Simulation summary

When MnSi2O6 (P42/mnm, No. 136) is calculated with r2SCAN+U, the site magnetic moment (max.) is 2.56 μB, the saturation magnetization is 0.00 T and the energy by which FM order is favored over the best competing order is -1 meV per magnetic atom. We ran r2SCAN with the coupling to phonons on TbPt2Sn (P63/mmc, No. 194) and found that its γ (r2SCAN) is 5.44 mJ/(mol K²).